We ran rev-vdW-DF2 on an ordered monolayer of the thiol C7H8S (R-SH → RS* + ½ H2, R = benzyl) on bare Cu(100) (3.94 molecules per nm², 2 per cell) (remark: this kind of calculation missed its lab check; without the metal adatoms that real thiolates bind; such changes were mostly too negative) and found that its change in work function on coating is -1.41 eV.

When an ordered monolayer of the amine C4H11N (R-NH2 → RNH2*, R = butyl) on (111) face of bare rhodium (5.36 molecules per nm², 1 per cell) is calculated with r²SCAN+rVV10 on rev-vdW-DF2 geometries (remark: this kind of calculation missed its lab check; such changes were mostly too negative), the change in work function on coating is -3.40 eV.

When an ordered monolayer of the carboxylic acid C13H23F3O2 (R-COOH → RCOO* + ½ H2, R = 12,12,12-trifluorododecyl) on (111) face of bare gold (3.43 molecules per nm², 1 per cell) is calculated with BEEF-vdW on rev-vdW-DF2 geometries (remark: this kind of calculation missed its lab check; such changes were mostly too negative; without the herringbone reconstruction), the change in work function on coating is 0.26 eV.

When an ordered monolayer of the carboxylic acid C7HF5O2 (R-COOH → RCOO* + ½ H2, R = pentafluorophenyl) on (111) face of bare platinum (3 molecules per nm², 1 per cell) is calculated with rev-vdW-DF2 (remark: this kind of calculation missed its lab check; such changes were mostly too negative), the change in work function on coating is -0.44 eV.